DFT results

crystal	symmetry	functional	remark	mixing energy relative to SnC and SnGe in the F-43m structure [meV atom⁻¹]
Sn4GeC3	P-43m	AM05	doubtful: it includes the strain energy of another functional's geometry	218.3